Simulation summary

HSE06 ΔSCF on r2SCAN+rVV10 geometries run on hydroxylated α-cristobalite SiO₂(101) (single silanols, 4.9 OH/nm²), N atom (in C10H18HfNO; bonded to 2 C and Hf) of the adsorbed product of the step O-Hf(C5H5)(NMe2)2* + iPrOH → O-Hf(C5H5)(NMe2)(OiPr)* + HNMe2 (earlier: HfCp(NMe2)3 binds at O-H and loses NMe2 as HNMe2), coverage = 0.61/nm2 (remark: not checked against measurements; the product may have lower forms) finished: core-level N 1s binding-energy shift (relative to N bonded to 2 C and Hf in gaseous HfCp(NMe2)3) = 0.24 eV
DFT (r2SCAN) run on interstitial Ga in organosilicate glass (SiCOH), CH3/Si = 1/3, charge state +1, averaged over cells (remark: the glass is a bond-switching model) finished: Bader charge of Ga (at the transition state of migration) = 0.86 e, net spin moment (at the transition state of migration) = 0 μB, distance from Ga to its nearest atom (at the transition state of migration) = 2.44 Å, strain energy of the glass (at the transition state of migration) = 0.45 eV